Simulation summary

Calculations on NbSnO4 in Cmmm with v2-sregTM yield a D(E) averaged from about 0.2 eV below to about 0.2 eV above EF of 0.270 states/eV per atom.